Simulation summary

- half-Heusler TbNiBi (110) surface: learned potential, on a structure that it relaxed and DFT didn't adsorption energy of H by a learned potential, which relaxed the structure -0.85 eV, adsorption energy of CH3 by a learned potential, which relaxed the structure -0.12 eV, adsorption energy of H less that of CH3 by a learned potential, which relaxed the structure -0.73 eV
- Ru2TiGe in Fm-3m, (110) surface: learned potential, on a structure that it relaxed and DFT didn't adsorption energy of H by a learned potential, which relaxed the structure -0.83 eV, adsorption energy of CH3 by a learned potential, which relaxed the structure 0.02 eV, adsorption energy of H less that of CH3 by a learned potential, which relaxed the structure -0.85 eV